Simulation summary

| formula | case | functional | remark | Bader charge of Cl (ground state) [e] | Bader charge of Cl (with the core hole, counting its charge) [e] | adsorbate's gain of Bader electrons with the core hole (which overstates the charge transfer) |
|---|---|---|---|---|---|---|
| clean monoclinic HfO2(-111) surface | Cl atom (in Cl3Si; bonded to Si) of the adsorbed product of the step SiCl3* → SiCl2* + Cl* (earlier: Si2Cl6 dissociates at its bond to SiCl3; SiCl3 = trichlorosilyl), at a coverage of 0.76/nm² | r²SCAN on r²SCAN+rVV10 geometries | the product may have lower forms | -0.74 | 0.01 | 0.22 |